Simulation summary

Within r2SCAN meta-GGA, Hf3Ni4As4 (Immm) is found to have a formation energy of -0.72 eV per atom.